Computed values

rev-vdW-DF2 run on the reaction Co(tmeda)* + O* → Co(CH3N(CH3)CH2CHN(CH3)CH3)* + OH* on Co(0001), tmeda: tetramethylethylenediamine finished: C-H distance in the transition state (breaking bond) = 1.66 Å, H-O distance in the transition state (forming bond) = 1.13 Å, magnitude of the transition state's imaginary frequency (rigid slab) = 653 cm-1, net Bader charge on the adsorbate in the transition state = -0.39 e, zero-point correction to the forward barrier = -0.19 eV
rev-vdW-DF2 run on reaction Ru(Me-amd)2(CO)2* → Ru(CH3NC(CH3)NCH2)(Me-amd)(CO)2* + H* on Ru(10-15) precovered with 5.9 CO per nm², 1.69 nm² cell, Me-amd: N,N'-dimethylacetamidinate finished: C-H distance in the transition state (breaking bond) = 1.59 Å, magnitude of the transition state's imaginary frequency (rigid slab) = 940 cm-1, net Bader charge on the adsorbate in the transition state = -0.75 e, zero-point correction to the forward barrier = -0.16 eV
rev-vdW-DF2 run on the reaction Ni(CH2CHCH2)2* → Ni(CH2CHCH2)(CH2CHCH)* + H* on Si-terminated NiSi2(111) precovered with 15.6 Si per nm², 1.15 nm² cell (remark: the surface itself rearranges; the layer rearranges into a higher form than its reference, and a lower one may exist) finished: C-H distance in the transition state (breaking bond) = 1.70 Å, magnitude of the transition state's imaginary frequency (rigid slab) = 1082 cm-1, net Bader charge on the adsorbate in the transition state = -1.65 e, zero-point correction to the forward barrier = -0.18 eV
rev-vdW-DF2 run on the reaction CH3NH2* → CH2NH2* + H* on Al/Cu-terminated η2-CuAl(001) (axes b < c < a) finished: C-H distance in the transition state (breaking bond) = 1.53 Å, magnitude of the transition state's imaginary frequency (rigid slab) = 1256 cm-1, net Bader charge on the adsorbate in the transition state = -0.63 e, zero-point correction to the forward barrier = -0.19 eV